DFT results

tetragonal VNdO4 / RPBE (remark: the highest of several in any direction) / Γ-point LO phonon wavenumber: 897 cm^-1
double perovskite FeNaCs2Cl6 / HSEsol (remark: the highest of several) / Γ-point LO phonon wavenumber: 307 cm^-1
3R-CuLaO2 / BLYP (remark: the highest of several in any direction) / Γ-point LO phonon wavenumber: 647 cm^-1
YK3F6 in P2_1/c, No. 14 / DFT (LDA) (remark: the highest of several in any direction) / Γ-point LO phonon wavenumber: 488 cm^-1
portlandite (CaO2H2) / HSEsol (remark: the highest of several in any direction) / Γ-point LO phonon wavenumber: 3858 cm^-1
orthorhombic MnTbO3 / r2SCAN+D4 (remark: the highest of several in any direction; with HSE06's ε∞) / Γ-point LO phonon wavenumber: 735 cm^-1
stibnite Sb2S3 in Pnma, No. 62 / RPBE (remark: it relaxed far from the starting structure; the highest of several in any direction) / Γ-point LO phonon wavenumber: 344 cm^-1
alpha-Cr2O3 / PBEsol+U, on the crystal relaxed again in that (remark: the highest of several in any direction) / Γ-point LO phonon wavenumber: 713 cm^-1
cubic BaZrO3 in Pm-3m / PBE+D3 (remark: the highest of several) / Γ-point LO phonon wavenumber: 682 cm^-1
chalcopyrite-type SnZnP2 / DFT-r2SCAN (remark: the highest of several in any direction) / Γ-point LO phonon wavenumber: 360 cm^-1
calcite-type FeBO3 / B3LYP (remark: the highest of several in any direction) / Γ-point LO phonon wavenumber: 1358 cm^-1
ferroelectric Nb2Bi2SrO9 / PBE0 (remark: the highest of several in any direction) / Γ-point LO phonon wavenumber: 906 cm^-1
Cs2AgBiBr6 in Fm-3m / DFT-r2SCAN (remark: the highest of several) / Γ-point LO phonon wavenumber: 174 cm^-1
TiS3 in P2_1/m, No. 11 / RPBE (remark: the highest of several in any direction) / Γ-point LO phonon wavenumber: 552 cm^-1
spinel Cr2ZnS4 / PBE0 (remark: the highest of several) / Γ-point LO phonon wavenumber: 408 cm^-1
rock-salt YbTe / rVV10 (remark: the same as its TO mode, since it is a metal in this method) / Γ-point LO phonon wavenumber: 113 cm^-1; vs measured: zone-centre LO phonon 145 cm⁻¹ (IR)